With r2SCAN+U+rVV10, we obtain for cobalt(II) tetrafluoroborate (space group #15) an elastic stiffness constant C44 of 10.9 GPa, an elastic stiffness constant C55 of 15.4 GPa, an elastic stiffness constant C66 of 10.8 GPa, an elastic stiffness constant C15 of -9.5 GPa, an elastic stiffness constant C25 of -1.2 GPa and an elastic stiffness constant C35 of 1.0 GPa.
With r2SCAN+rVV10, we obtain for C22H24N6O12Zn2 (space group P-1) an elastic stiffness constant C45 of -8.2 GPa, an elastic stiffness constant C46 of 2.7 GPa and an elastic stiffness constant C56 of -2.5 GPa.
With r2SCAN+U, we obtain for nickel chromite (space group #46) an elastic stiffness constant C44 of 84.8 GPa, an elastic stiffness constant C55 of 49.3 GPa and an elastic stiffness constant C66 of 59.3 GPa.
Calculations on Ge₁₁Si₁₈P₃ (space group #1) with r²SCAN yield an elastic stiffness constant C45 of 8.8 GPa, an elastic stiffness constant C46 of 2.7 GPa and an elastic stiffness constant C56 of -1.5 GPa.
With r2SCAN+rVV10, we obtain for C₂₈H₂₆Cu₂N₆S₄ (space group #2) an elastic stiffness constant C11 of 16.6 GPa, an elastic stiffness constant C12 of 13.1 GPa, an elastic stiffness constant C13 of 13.7 GPa, an elastic stiffness constant C22 of 24.7 GPa, an elastic stiffness constant C23 of 13.0 GPa and an elastic stiffness constant C33 of 46.8 GPa.
Calculations on Sr₆In₂NF (space group #225) with r2SCAN+rVV10 yield an elastic stiffness constant C11 of 58.5 GPa, an elastic stiffness constant C12 of 25.5 GPa and an elastic stiffness constant C44 of 30.7 GPa.
Calculations on C6H4F2 (space group P21/c) with r2SCAN+rVV10 yield an elastic stiffness constant C44 of 2.9 GPa, an elastic stiffness constant C55 of 5.3 GPa, an elastic stiffness constant C66 of 6.8 GPa, an elastic stiffness constant C15 of 0.8 GPa, an elastic stiffness constant C25 of -1.6 GPa and an elastic stiffness constant C35 of 2.1 GPa.
With r²SCAN, we obtain for HfZnGa (space group #187) an elastic stiffness constant C11 of 241 GPa, an elastic stiffness constant C12 of 66.8 GPa, an elastic stiffness constant C13 of 88.4 GPa, an elastic stiffness constant C33 of 188 GPa and an elastic stiffness constant C44 of 106 GPa.
With r²SCAN, we obtain for Sr2Pd4GeAs3 (space group P-4m2) an elastic stiffness constant C11 of 133 GPa, an elastic stiffness constant C12 of 59.5 GPa, an elastic stiffness constant C13 of 84.2 GPa, an elastic stiffness constant C33 of 137 GPa, an elastic stiffness constant C44 of 33.2 GPa and an elastic stiffness constant C66 of 23.8 GPa.
With r²SCAN, we obtain for La₃MgPt (space group #12) an elastic stiffness constant C46 of -2.7 GPa.
Calculations on Y₆Zn₂S₃ (space group #12) with r²SCAN yield an elastic stiffness constant C11 of 126 GPa, an elastic stiffness constant C12 of 36.1 GPa, an elastic stiffness constant C13 of 48.0 GPa, an elastic stiffness constant C22 of 121 GPa, an elastic stiffness constant C23 of 49.2 GPa and an elastic stiffness constant C33 of 91.5 GPa.
Calculations on BaCo(SeO₃)₂ (space group #62) with r2SCAN+U yield an elastic stiffness constant C11 of 85.0 GPa, an elastic stiffness constant C12 of 57.5 GPa, an elastic stiffness constant C13 of 36.3 GPa, an elastic stiffness constant C22 of 162 GPa, an elastic stiffness constant C23 of 37.6 GPa and an elastic stiffness constant C33 of 56.3 GPa.
Calculations on ordered Mg₀.₅Zn₁.₅Ga (space group #71) with r²SCAN yield an elastic stiffness constant C44 of 18.0 GPa, an elastic stiffness constant C55 of 10.2 GPa and an elastic stiffness constant C66 of 22.8 GPa.
With r²SCAN, we obtain for HfIrCu (space group #63) an elastic stiffness constant C11 of 288 GPa, an elastic stiffness constant C12 of 153 GPa, an elastic stiffness constant C13 of 164 GPa, an elastic stiffness constant C22 of 261 GPa, an elastic stiffness constant C23 of 151 GPa and an elastic stiffness constant C33 of 288 GPa.
Calculations on Cu2O (space group Imma) with r²SCAN yield an elastic stiffness constant C11 of 70.3 GPa, an elastic stiffness constant C12 of 73.7 GPa, an elastic stiffness constant C13 of 30.7 GPa, an elastic stiffness constant C22 of 355 GPa, an elastic stiffness constant C23 of 29.2 GPa and an elastic stiffness constant C33 of 36.7 GPa.
With r2SCAN+U, we obtain for manganese selenite (space group #62) an elastic stiffness constant C11 of 139 GPa, an elastic stiffness constant C12 of 49.8 GPa, an elastic stiffness constant C13 of 63.8 GPa, an elastic stiffness constant C22 of 127 GPa, an elastic stiffness constant C23 of 77.2 GPa and an elastic stiffness constant C33 of 156 GPa.
Calculations on Ta4Rh5 (space group I4/mmm) with r²SCAN (remark: elastically unstable) yield an elastic stiffness constant C11 of 177 GPa, an elastic stiffness constant C12 of 397 GPa, an elastic stiffness constant C13 of 217 GPa, an elastic stiffness constant C33 of 316 GPa, an elastic stiffness constant C44 of 153 GPa and an elastic stiffness constant C66 of 102 GPa.
With r2SCAN+U, we obtain for Ag₇FeF₁₂ (space group #148) an elastic stiffness constant C15 of 1.1 GPa.
With r²SCAN, we obtain for NbMnPd₆ (space group #123) an elastic stiffness constant C11 of 262 GPa, an elastic stiffness constant C12 of 146 GPa, an elastic stiffness constant C13 of 145 GPa, an elastic stiffness constant C33 of 252 GPa, an elastic stiffness constant C44 of 106 GPa and an elastic stiffness constant C66 of 107 GPa.
With r2SCAN+rVV10, we obtain for BaBi₂S₄ (space group #63) an elastic stiffness constant C11 of 108 GPa, an elastic stiffness constant C12 of 45.8 GPa, an elastic stiffness constant C13 of 37.0 GPa, an elastic stiffness constant C22 of 81.0 GPa, an elastic stiffness constant C23 of 52.6 GPa and an elastic stiffness constant C33 of 86.0 GPa.
With r²SCAN, we obtain for AgTiO₃ (space group #2) an elastic stiffness constant C24 of 19.2 GPa, an elastic stiffness constant C25 of 2.7 GPa, an elastic stiffness constant C26 of -33.7 GPa, an elastic stiffness constant C34 of 25.1 GPa, an elastic stiffness constant C35 of -19.4 GPa and an elastic stiffness constant C36 of -0.5 GPa.
With r2SCAN+rVV10, we obtain for ZrTeS4 (space group P2/m) an elastic stiffness constant C44 of 9.0 GPa, an elastic stiffness constant C55 of 10.5 GPa, an elastic stiffness constant C66 of 49.6 GPa, an elastic stiffness constant C15 of 4.4 GPa, an elastic stiffness constant C25 of -4.2 GPa and an elastic stiffness constant C35 of 0.0 GPa.
With r²SCAN, we obtain for Ge₃O₄ (space group #55) an elastic stiffness constant C11 of 136 GPa, an elastic stiffness constant C12 of 81.4 GPa, an elastic stiffness constant C13 of 58.3 GPa, an elastic stiffness constant C22 of 70.0 GPa, an elastic stiffness constant C23 of 38.0 GPa and an elastic stiffness constant C33 of 265 GPa.
Calculations on SrRu₃O₉ (space group #11) with r²SCAN yield an elastic stiffness constant C46 of 5.4 GPa.
With r²SCAN, we obtain for orthorhombic BaF2 (space group Pnma) an elastic stiffness constant C44 of 9.5 GPa, an elastic stiffness constant C55 of 26.7 GPa and an elastic stiffness constant C66 of 24.4 GPa.
With r2SCAN+rVV10, we obtain for InSbSe₃ (space group #62) an elastic stiffness constant C44 of 15.9 GPa, an elastic stiffness constant C55 of 9.6 GPa and an elastic stiffness constant C66 of 25.5 GPa.
Calculations on CuFe₃(PO₄)₄ (space group #6) with r2SCAN+U yield an elastic stiffness constant C44 of 48.9 GPa, an elastic stiffness constant C55 of 41.9 GPa, an elastic stiffness constant C66 of 26.1 GPa, an elastic stiffness constant C15 of 1.6 GPa, an elastic stiffness constant C25 of 0.3 GPa and an elastic stiffness constant C35 of 10.1 GPa.
With r²SCAN, we obtain for Ag8ZnGa2 (space group C2/m) an elastic stiffness constant C11 of 136 GPa, an elastic stiffness constant C12 of 90.6 GPa, an elastic stiffness constant C13 of 67.5 GPa, an elastic stiffness constant C22 of 117 GPa, an elastic stiffness constant C23 of 93.8 GPa and an elastic stiffness constant C33 of 144 GPa.
Calculations on Ca4CoO6 (space group R-3c) with r2SCAN+U yield an elastic stiffness constant C11 of 205 GPa, an elastic stiffness constant C12 of 84.6 GPa, an elastic stiffness constant C13 of 67.9 GPa, an elastic stiffness constant C33 of 272 GPa, an elastic stiffness constant C44 of 69.4 GPa and an elastic stiffness constant C14 of 4.6 GPa.
Calculations on Ca₂Ir₂ZnSn₃ (space group #8) with r²SCAN yield an elastic stiffness constant C46 of 2.2 GPa.
Calculations on ScZn2In (space group P4/mmm) with r²SCAN yield an elastic stiffness constant C11 of 130 GPa, an elastic stiffness constant C12 of 53.6 GPa, an elastic stiffness constant C13 of 59.0 GPa, an elastic stiffness constant C33 of 115 GPa, an elastic stiffness constant C44 of 57.4 GPa and an elastic stiffness constant C66 of 62.4 GPa.
Calculations on InTi₃Se₆ (space group #148) with r2SCAN+rVV10 yield an elastic stiffness constant C11 of 97.0 GPa, an elastic stiffness constant C12 of 22.7 GPa, an elastic stiffness constant C13 of 8.9 GPa, an elastic stiffness constant C33 of 24.3 GPa, an elastic stiffness constant C44 of 9.3 GPa and an elastic stiffness constant C14 of -0.1 GPa.